Simulation summary

| Crystal | System | Functional | Remark | Harmonic wavenumber [1/cm] |
|---|---|---|---|---|
| α-cristobalite SiO2(101) with 4.9 single silanols per nm² | band of the bend of OH bonded to Si (mixed with the Si-O stretch of OH bonded to Si; motion of the slab's own bonds; the lower in wavenumber of 2 such; one mode per cell) at the reacting site before the step O-SiMe3* + MoO2Cl2 → O-MoO2Cl* + SiMe3Cl (earlier: SiMe3(NMe2) binds at O-H and loses NMe2 as HNMe2), 1.6 nm² cell | rev-vdW-DF2 | such values missed their lab check in r2SCAN+rVV10 | 866 |